Calculated properties

| Crystal | Space group | Theory | Average electron effective mass [m₀] |
|---|---|---|---|
| orthorhombic AlGaSb2 (aluminum gallium antimonide) | Pmn21 | PBE | 0.03 |
| monoclinic HfWO5 (hafnium tungsten oxide) | Cc | LDA | 1.21 |